First-principles data

Ag(100)|MgO|NiO at −1.4% strain; PBE+U; electron work function 3.70 eV; E_ord 68.5 meV; film force per unit width -2.65 N/m; interface separation work (W_sep) 0.313 J/m2
BaSb2 (Cmcm, no. 63); DFT-PBE; magnetic moment per atom 0.00 μB per atom
Ca6LaGe4 (Immm, no. 71); a learned potential, on a structure that the potential relaxed and DFT didn't; equilibrium volume V0 from ML force field relaxation only (no DFT relaxation) 27.98 A^3/atom; formation energy from a machine-learning potential on its own relaxed structure without DFT relaxation -0.569 eV atom⁻¹; energy relative to competing phases from a machine-learning potential, on a geometry optimized with the potential but not with DFT 135 meV atom⁻¹
KN3 (R-3m, no. 166), (01-12) surface plane; r²SCAN+rVV10; E_vac − E_VBM 5.08 eV
Si: the Si(001) surface with 1 P and 1 H added, and 3 Si removed, structure d0af3b; our DFT code (PBEsol); E − E_initial -0.15 eV
WS2, doped with 10^20.7 cm⁻³ Nb, grown at 900 °C with anion share 0.6; VASP (PBEsol with hybrid band edges); common logarithm of the number of holes per cubic centimeter 20.70; chemical-potential supersaturation 0.332 eV
α-BeSO4; hybrid DFT (HSE06); calculated band gap 9.14 eV
K2PtCl4 (P4/mmm, no. 123); r²SCAN+rVV10; ρ 3.52 g/cm^3; formation energy with respect to competing phases 16 meV atom⁻¹; E_coh per atom 3.50 eV atom⁻¹; vs experimental value: density = 3.38 g/cm³
aluminum-doped 4H-SiC with a doping concentration of 10^18.85 cm⁻³, grown at 1550 °C, an anion share of 1 and a hydrogen pressure of 10^−1 bar; VASP (PBEsol with hybrid band edges) (remark: hydrogen from H2 or its compound with the anion, whichever gives it the lower chemical potential); common logarithm of the number of holes per cubic centimeter 16.51; log₁₀ of the concentration of compensating charges in cm⁻³ 15.17; chemical-potential supersaturation -0.320 eV
KHf4Os3Au2 (P4/mmm, no. 123); DFT (r2SCAN); volume per atom 19.3 A^3/atom
CuGaO2, doped with 10^20.7 cm⁻³ Mg, grown at 1000 °C with anion share 0.6 and copper share 1; VASP (PBEsol); acceptor ionization energy EA 0.452 eV; log₁₀ of the concentration of compensating charges in cm⁻³ 16.95
MgPd2Sb (Fm-3m, no. 225); DFT (r2SCAN); calculated band gap 0.00 eV
La3Ge2N6 (I4/mmm, no. 139); DFT (r2SCAN); heat of formation -0.84 eV atom⁻¹
Cu: the Cu(100) surface with 1 O and 1 H added, structure ffbc4a; our DFT code (PBEsol); E − E_initial -0.34 eV
LiLaGe (Pnma, no. 62); DFT (r2SCAN); calculated band gap 0.00 eV
CsLa2Th2Ni4 (Immm, no. 71); r²SCAN+rVV10; heat of formation -0.19 eV atom⁻¹
Au2HfAl (Fm-3m, no. 225); r²SCAN+rVV10; calculated band gap 0.00 eV
BaAuSi (Pmmm); DFT (r2SCAN); ρ 7.32 g/cm^3; formation energy with respect to competing phases 60 meV atom⁻¹; E_coh per atom 4.03 eV atom⁻¹; electronic DOS g(EF) 0.75 per eV per atom
AgBa2O2I (R-3m, no. 166); hybrid DFT (HSE06); calculated band gap 3.85 eV
Ca2SnSe3 (Imm2, no. 44), start: r²SCAN; G0W0@r²SCAN; minimum direct gap from r²SCAN-based G₀W₀ 2.08 eV; offset of the smallest direct gap above the band gap in G0W0 starting from r2SCAN 0.04 eV
Ru2ZrSb (I4/mmm, no. 139); DFT (r2SCAN); ρ 10.24 g/cm^3; formation energy with respect to competing phases 122 meV atom⁻¹; E_coh per atom 5.70 eV atom⁻¹; electronic DOS g(EF) 0.30 per eV per atom
Ba4Ca2Al9 (R-3m, no. 166); DFT (r2SCAN); volume per atom 27.3 A^3/atom
Ag on Pd(100), at 425 K and 100 ML/s; VASP (PBE); activation barrier for downward interlayer transport 0.469 eV; log10 island density (cm^-2) 12.63; proportion of seed left uncovered after 1 monolayers 13.7 %; proportion of atoms substituted into the seed layer by exchange 0.0 %
YHf4Bi (Cmcm, no. 63); DFT (r2SCAN); volume per atom 24.6 A^3/atom
Ga-doped Ge with a doping level of 10^19.75 cm⁻³ and a growth temperature of 800 °C; HSE (25% exact exchange in Si, 33% in Ge) defect energies with mass action; common logarithm of the number of holes per cubic centimeter 19.75; chemical-potential supersaturation -0.554 eV
YAsO3 (P21/c, no. 14), (1 0 0) surface plane; r²SCAN+rVV10; ionisation potential from a semi-local functional 5.09 eV; electron affinity (semilocal DFT) 2.19 eV
LiLaSnSb (P4/nmm, no. 129); r²SCAN+rVV10; heat of formation -0.90 eV atom⁻¹
KLiCdO2 (C2/m, no. 12); DD-r²SCANH with spin-orbit coupling; difference between the lowest direct and fundamental band gaps (E_dir − Eg) in DD-r2SCANH 0.00 eV
Tl knocked out of InP at +1% strain; PBEsol Born-Oppenheimer dynamics with relativistic knock-on kinematics; incident-electron energy threshold for knock-on damage 475 keV
MgNiGa5 (P4/mmm, no. 123); DFT (r2SCAN); volume per atom 16.2 A^3/atom
MgMnAu5Zn3 (R3m, no. 160); DFT (r2SCAN); magnetic moment per atom 0.44 μB per atom
Cs4LiTiO4 (I-4, no. 82), (3 1 0) surface plane; DFT-PBE; E_surf 0.04 J/m2